First-principles data

the gas-phase reaction Al(CH3CH(CH3)O)(CH3)2 + HOSiH2OSiH2OH → Al(OSiH2OSiH2OH)(CH3)2 + CH3CH(CH3)OH, second reactant: a molecular model of a pair of neighbouring silanols; surface modeled: silica by ωB97M-V//ωB97X-D3(BJ) (remark: not checked against measurements; the new group bends back onto the metal, which a surface may not allow) => heat of reaction ΔH at 298 K -81.8 kJ mol⁻¹, ΔG_r at 1 bar and 100 °C -67.9 kJ mol⁻¹, ΔG_r at 1 bar and 200 °C -65.5 kJ mol⁻¹, ΔG_r at 1 bar and 300 °C -63.3 kJ mol⁻¹, ΔG_r at 1 bar and 400 °C -61.4 kJ mol⁻¹
interstitial O in amorphous In-Ga-O with an In/Ga atomic ratio of 1/2, site with a peroxide configuration at q = 0, O–Ga = 1.95 Å and O–In = 2.18 Å on one O, O–In = 2.14 and 2.15 Å on the other by HSE06 (relaxed in HSE06) (remark: a learned potential made the glass; not checked against measurements, and a related check on crystals missed; one site in one model; includes a lasting rearrangement of the glass) => E_c − ε(-1/0) 0.32 eV, ε(-1/0) − E_v 2.77 eV
methylated amorphous SiO2 (a model of SiOCH), with 2.8 Si-CH3 and 1.4 OH per nm², reaction O-H* + Ta(NMe2)5 → O-Ta(NMe2)4* + HNMe2 (Ta(NMe2)5 = pentakis(dimethylamido)tantalum) at a full inhibitor layer of bis(dimethylamino)dimethylsilane (bound by SiMe2(NMe2)2 + H* → SiC4H12N* + C2H7N; 0.7 per nm²), 1.45 nm² cell by optB88-vdW//r2SCAN+rVV10 (remark: not checked against measurements; from a constrained structure, not a true saddle; one patch of a glass that a learned potential made; the slab may have a lower form) => transition-state energy referenced to the reactants at infinite separation 0.03 eV, activation barrier relative to the adsorbed state 1.06 eV, shift of the transition-state energy by the inhibitor, inhibited less uninhibited surface, each at its best site 1.19 eV
O-precovered Ru(0001) (0.25 ML, hcp sites, 2×2), surface Ru atom (bonded to 9 Ru, and to 2 C of the adsorbate; 1.1 Å below the adsorbate-free surface's top heavy atom; one of 2 alike) beside the adsorbed product of the step RuCp2 → Ru(C5H5)* + C5H5*, 0.99 nm⁻² coverage by RPBE ΔSCF on r2SCAN+rVV10 geometries (remark: its lab check passed, but had no case like this; the product may have lower forms) => Ru 3d5/2 core-level binding energy relative to E_F (calibrated against one experimental peak) 279.82 eV, XPS chemical shift of Ru 3d5/2 from the substrate component -0.18 eV
XeF2 adsorbed on an amorphous Si3N4 surface carrying 4.3 NH2 and 4.3 NH groups per nm², molecular adsorbate, areal density 0.86 nm⁻² by rev-vdW-DF2//r2SCAN+rVV10 (remark: not checked against measurements; one small patch, and a learned potential made the glass; the surface is metastable, as it has a lower form; at best metastable, as a reacted form is lower in r2SCAN+rVV10) => adsorption energy (negative if bound) -0.42 eV
Ir(111) with an adatom, reaction Ir* + 3 HCOOH(g) → Ir(HCOO)3(g) + 1.5 H2(g) at the added Ir atom (originally bonded to 3 Ir), 1.59 nm² cell by rev-vdW-DF2//r2SCAN+rVV10 (remark: not checked against measurements; its electronic state is in doubt) => overall reaction energy per removed atom 1.06 eV
phase change InBr3 (solid) → InBr3 (gas), layered, space group C2/m, Z = 2 per primitive cell by rev-vdW-DF2 (remark: this method missed its lab check on differences between like compounds; the volume may be wrong, to judge by measurements) => Δ_subE_ZPE -2.2 kJ mol⁻¹
an isolated pair of neutral N and Zn atoms, lowest electronic state found, head-on collision, by centre-of-mass energy by scalar-relativistic r2SCAN (remark: not checked against measurements) => minimum internuclear distance at a collision energy of 1 eV 1.550 Å, minimum internuclear distance at a collision energy of 3 eV 1.400 Å, minimum internuclear distance at a collision energy of 10 eV 1.205 Å, minimum internuclear distance at a collision energy of 30 eV 0.996 Å, minimum internuclear distance at a collision energy of 100 eV 0.748 Å, minimum internuclear distance at a collision energy of 300 eV 0.551 Å
isolated neutral B–Bi atom pair, energies in the center-of-mass system, classical scattering by the repulsive branch of the lowest state identified by scalar-relativistic r2SCAN (remark: not checked against measurements) => momentum-transport cross section for collisions at 100 eV 2.93 Å², momentum-transport cross section for collisions at 300 eV 1.68 Å², momentum-transport cross section for collisions at 1000 eV 0.813 Å², momentum-transport cross section for collisions at 3000 eV 0.366 Å²
N_O defect in a-In-Zn-O (In/Zn = 5/1), E_F = E_C, relative to ½N2 and ½O2, O site with In neighbors at 2.08, 2.13, 2.17 and 2.27 Å in the pristine host by DD-PBE0 (remark: a learned potential made the glass; not checked against measurements, and a related check on crystals missed; a single hole may be bound too weakly; one site in one model) => ΔE_f (charge 0) 5.07 eV
gaseous SnMe3(SiH3), name: trimethyl(silyl)tin by binary-encounter-Bethe (BEB) theory on Hartree-Fock orbitals with an ωB97M-V threshold (remark: not checked against measurements) => total electron-impact ionization cross section at 10 eV 0.177 Å², total electron-impact ionization cross section at 12 eV 0.977 Å², total electron-impact ionization cross section at 15 eV 2.75 Å², total electron-impact ionization cross section at 20 eV 7.13 Å², total electron-impact ionization cross section at 30 eV 12.9 Å², total electron-impact ionization cross section at 50 eV 16.9 Å²
a-InGaZnO (In:Ga:Zn = 2:2:1), In atom (bonded to 5 O; to 4 O without the defect; 3.22 Å from the defect) at interstitial H (charge +1; as a hydroxyl; nearest metals Ga at 2.4 Å, In at 2.5 Å, Ga at 2.7 Å, Ga at 2.8 Å and In at 3.2 Å) by DFT-r2SCAN (remark: not checked against measurements; a learned potential made the glass; without the cell's charged background, about 0.2 eV higher per unit of positive charge; with the core hole its sign may differ) => initial-state In 1s binding energy relative to the average for indium in the defect-free film 0.18 eV, In 1s BE shift (initial state only, same atom, defective minus pristine) 0.15 eV